DFT results

With rev-vdW-DF2, we obtain for the F-transfer step from adsorbed SiHF2 to the Mo(111) surface, SiHF2* → SiHF* + F* (remark: this method missed its lab check) an activation barrier from the adsorbed reactant of 0.41 eV. With rev-vdW-DF2, we obtain for the reaction CH3C(O)CHC(CH2)O* → CH2C(O)CHC(CH2)O* + H* on Ru(10-11) (remark: this method missed its lab check) an activation barrier from the adsorbed reactant of 0.26 eV. Calculations on the reaction cyclo[C(CHC)CHCHCHCH]* → CHCHCHC(CH)CHC* on Rh(111) precovered with 3.0 I per nm² (1.01 nm² cell) with r²SCAN+rVV10//rev-vdW-DF2 (remark: the same calculation in rev-vdW-DF2 missed its lab check on clean surfaces' barriers; the slab's lower magnetic state isn't used) yield an activation barrier from the adsorbed reactant of 1.33 eV, a reverse activation barrier from the adsorbed product of 0.45 eV and an energy of the transition state less that on the clean surface, both relative to the gas of 0.61 eV. With rev-vdW-DF2, we obtain for the reaction CH3C(O)O* → CH3CO* + O* on Ir(211) (remark: this method missed its lab check) an activation barrier from the adsorbed reactant of 1.27 eV. Calculations on the reaction SiBr2Cl2* → SiBr2Cl* + Cl* on Si-terminated C49-TiSi2(021) (axes a < c < b) with optB88-vdW//rev-vdW-DF2 (remark: the same calculation in rev-vdW-DF2 missed its lab check) yield an activation barrier from the adsorbed reactant of 0.56 eV and an energy of the transition state relative to the gas-phase reactant of 0.04 eV. Calculations on the reaction Si3H8* → SiH3SiH2* + SiH3* on Si-terminated tetragonal MoSi2(112) precovered with 16.9 Si per nm² (1.24 nm² cell) with optB88-vdW//rev-vdW-DF2 (remark: the same calculation in rev-vdW-DF2 missed its lab check on clean surfaces' barriers; the surface itself rearranges; the layer rearranges into a lower form than its reference; the layer has a lower arrangement that the search missed; counts from the reactant's rearranged layer) yield an activation barrier from the adsorbed reactant of 0.85 eV and a reverse activation barrier from the separately adsorbed products of 2.22 eV. With optB88-vdW//rev-vdW-DF2, we obtain for the dissociation of adsorbed C2 into 2 C adatoms on Co/Si-terminated CoSi2(110) (remark: the same calculation in rev-vdW-DF2 missed its lab check; the surface itself rearranges) an activation barrier from the adsorbed reactant of 1.55 eV. Calculations on the Si-transfer step from adsorbed SiN(CH3)2 to the W(110) surface, SiN(CH3)2* → N(CH3)2* + Si* with r²SCAN+rVV10//rev-vdW-DF2 (remark: the same calculation in rev-vdW-DF2 missed its lab check) yield an activation barrier from the adsorbed reactant of 0.56 eV.